Simulation summary

InGaZnO4:Re (R3m, 11.1% substitution on the Zn site, [Re] = 1.4×10²¹ cm⁻³), Ga/Zn layered crystal (distinct Ga and Zn layers), neutral dopant superlattice, pristine r2SCAN lattice constants, dopant site symmetry 1, without spin-orbit coupling; LAK on r2SCAN geometries (remark: not checked against measurements; another form is close in energy, and other methods may prefer it); theoretical mean energy of the third-lowest majority-spin Re d level in the gap (above the valence band edge): 2.01 eV; theoretical bottom of the third-lowest majority-spin Re d level in the gap (above the valence band edge): 1.66 eV; theoretical top of the third-lowest majority-spin Re d level in the gap (above the valence band edge): 2.40 eV; filling of the third-lowest majority-spin Re d level in the gap: 100 %; share on Re of the third-lowest majority-spin Re d level in the gap: 60 %